{"formula": "hexagonal Ba₃Sr₄(BO₃)₃F₅", "sg": "#186", "xc": "DFT-r2SCAN", "effective mass of electrons [mₑ]": 1.90}